Simulation summary

Task: estimate the rev-vdW-DF2 result for a 2-atom Nb cluster on bare MgO(100) (lowest form found, unreacted with the surface) (remark: the same calculation in r2SCAN+rVV10 missed its lab check; a cluster changed between flat and heaped in this method; the heaped form may be barely stable, or a saddle).
Answer: energy gain per atom on clustering of isolated adatoms (positive if clustering is favorable) 2.17 eV, single-atom removal energy, referenced to an isolated adatom on the surface 4.34 eV and energy per metal atom referenced to the bulk phase of the metal 3.52 eV

Task: estimate the GGA-PBEsol result for Fe_2 cluster on the clean RuO₂(110) surface (putative global minimum, unreacted with the surface) (remark: the same calculation in r2SCAN+rVV10 missed its lab check; the slab's magnetism may be an artefact).
Answer: energy gain per atom on clustering of isolated adatoms (positive if clustering is favorable) 0.24 eV, single-atom removal energy, referenced to an isolated adatom on the surface 0.48 eV, energy per metal atom referenced to the bulk phase of the metal 1.12 eV and cohesive energy per atom of the adsorbed cluster, including its bonding to the surface, vs. free atoms (positive = bound) 4.54 eV